bare Nb(110) surface, ordered monolayer of the carboxylic acid C11H5F17O2 (R-COOH → RCOO* + ½ H2, R = 1H,1H,2H,2H-perfluorodecyl), coverage 3.26 molecules nm⁻², 1 per surface cell
functional: rev-vdW-DF2
remark: this kind of calculation missed its lab check; a carboxylate has bent over, and binds through its carbon too
monolayer thickness (from the uncoated surface's top atom to the molecules', not counting H): 13.6 Å

amorphous In-Ga-Zn oxide (In:Ga:Zn = 3:2:1), O atom (neighbours Ga at 2.02 Å (which has 5 O), In at 2.09 Å (5 O), In at 2.12 Å (4 O), In at 2.35 Å (6 O)), defect-free, quenched sample 5
functional: r2SCAN ΔSCF
remark: not checked against measurements; a learned potential made the glass
core-level O 1s binding-energy shift (relative to its element's mean in the defect-free film): -0.11 eV

amorphous oxide with a metal composition of In:Ga:Zn = 1:4:1, O atom (bonded to 2 Ga and 1 Zn at 1.82 to 2.00 Å), defect-free quenched configuration #3
functional: LAK on r2SCAN geometries
remark: such values missed their lab check; a learned potential made the glass
quadrupole coupling C_Q of ¹⁷O: 5.51 MHz

pristine (0001) facet of β-phase Si3N4, etch step SF4(g) → 3 F (each on 1 Si) + SF (on 1 N), with the surface's Si-N parted, and Si-N and Si-N formed (SF4 breaking its S-F bond), simulation box with 1.50 nm² in-plane area
functional: RPBE//r2SCAN+rVV10
remark: not checked against measurements; the surface is metastable, as it has a lower form
reaction energy (from the separated reactants to the product): -6.70 eV

gaseous VS, name: vanadium monosulfide
functional: G0W0@ωB97X-D3(BJ)//ωB97X-D3(BJ)
remark: not checked against measurements
binding energy of occupied level 7 (counted from the highest, with levels of like energy grouped): 18.7 eV
binding energy of occupied level 8 (counted from the highest, with levels of like energy grouped): 19.2 eV

interstitial Li near the interface of HfO2/SiO2 on Si(001) (model 2), 2.3 Å into the amorphous SiO2 from interface 3, the second interface of SiO2 with HfO2, bonded to 2 O at charge +1
functional: hybrid DFT (HSE06)
remark: one site in one model
net spin moment (charge state +1): 0.00 μB
length of the Li atom's shortest bond, to O (charge state +1): 1.897 Å
intrinsic atomic orbital (IAO) charge of the Li atom (charge state +1): 0.86 e

a-GaZnO (Ga:Zn = 5:1), O atom (bonded to 3 Ga; 3.27 Å from the defect) at interstitial H (charge +1; as a hydroxyl; nearest metals Ga at 2.3 Å, Zn at 2.3 Å, Ga at 2.6 Å, Ga at 2.7 Å and Ga at 2.8 Å)
functional: LAK on r2SCAN geometries
remark: such values missed their lab check; a learned potential made the glass; includes a lasting rearrangement of the glass
quadrupole coupling C_Q of ¹⁷O: 4.00 MHz

3R-molybdenum disulfide, Ce dopant on a Mo site (Ce_{Mo}), under the most favourable growth conditions for the dopant, Δμ_Ce = -6.04 eV and Δμ_Mo = -2.77 eV relative to the elemental phases
functional: r2SCAN+rVV10 with HSE06 band edges
remark: a lower state may be missing; the defect may not keep this charge in a larger cell; not checked against measurements
formation energy with Fermi level at valence band top (charge +1): 4.99 eV

amorphous oxide with a metal composition of In:Ga:Zn = 2:1:2, O atom (bonded to 1 In, 1 Ga and 1 Zn at 1.80 to 2.10 Å), defect-free quenched configuration #5
functional: LAK on r2SCAN geometries
remark: such values missed their lab check; a learned potential made the glass; the sign means little, as η is near 1
quadrupole coupling C_Q of ¹⁷O: -3.21 MHz

FeSi-type RuSi in P213, interstitial Ar
functional: DFT (r2SCAN)
remark: the spin is unsure; a lower state may be missing
unpaired electrons (charge +2): 0.0
unpaired electrons (charge +1): 1
local moment on the Ar atom (charge +1, in its PAW sphere): 0.00 μB

monoclinic HfO2 in P21/c, C on O's site next to S on O's site, charge +1, spin 1/2, on the O site with 3 Hf at a mean 2.08 Å and the O site with 3 Hf at a mean 2.08 Å, about C1 symmetry, nucleus: S with 1 C at 1.72 Å and 4 Hf at 2.42 to 3.06 Å, part of the defect, 1.72 Å from the atom with the most spin
functional: PBEsol on HSE06 geometries
quadrupole coupling eQVzz/h of ³³S: -20.6 MHz
net spin on the atom (in its Voronoi cell): 0.133 electrons

rhombohedral LaAlO3 in R-3c, Ta on La's site, in the growth that favours it most, with chemical potentials relative to the elements of 0 eV for Ta and -3 eV for La
functional: r2SCAN with HSE06 band edges
remark: a lower state may be missing; not checked against measurements
formation energy with Fermi level at valence band top (charge -2): 14.84 eV

interfacial diffusion of Ti at the Cu(111)/Ru(0001) coincidence interface, 13:12 coincidence cell, rotation angle 16.1°, Ru strained by -2.7% and -2.7%
functional: DFT (PBEsol)
remark: the same calculation in r2SCAN missed its lab check; an idealized interface
activation energy including any defect formation (along [-101]): 1.65 eV
activation energy including any defect formation (along [1-21]): 1.65 eV
activation energy in the easiest direction minus the bulk's: -0.32 eV
activation energy in the easiest direction minus the bulk's, plus the segregation energy: -1.22 eV

gas-phase abstraction Ru(dmbd)(CO)3 + Br → Ru(CH3C(CH2)C(CH2)CH2)(CO)3 + HBr, dmbd: 2,3-dimethylbutadiene
functional: ωB97M-V//ωB97X-D3(BJ)
remark: this method missed its lab check on transition metals' reaction enthalpies
reaction enthalpy at 298 K: 32.4 kJ/mol
Gibbs energy of reaction at 100 °C and 1 bar: 20.9 kJ/mol
Gibbs energy of reaction at 200 °C and 1 bar: 17.5 kJ/mol
Gibbs energy of reaction at 300 °C and 1 bar: 14.0 kJ/mol
Gibbs energy of reaction at 400 °C and 1 bar: 10.4 kJ/mol

CuAl2 (copper dialuminide) in #140, Si dopant on a Cu site (Si_{Cu}), theta phase, supercell of 96 atoms when defect-free
functional: DFT (r2SCAN)
remark: the lone Si has another site of nearly the same energy
Bader charge of Si: -2.05 e
shortest Si-Cu distance: 2.35 Å
displacement of Si off the lattice site: 0.00 Å
coordination number of Si: 10
relaxation volume: 4.3 Å³
lowest principal value of the elastic dipole tensor: 2.2 eV

amorphous HfOF2 (a-HfOF2), reaction Hf* + 4 F* + 4 SiBr4(g) → Hf vacancy + HfBr4(g) + 4 SiFBr3(g) at a top Hf atom (originally bonded to 6 F), periodic surface cell, 1.39 nm² in area
functional: r2SCAN+rVV10
remark: this method missed its lab check on which materials etch; one site of one small amorphous model
overall reaction energy per atom removed: 1.51 eV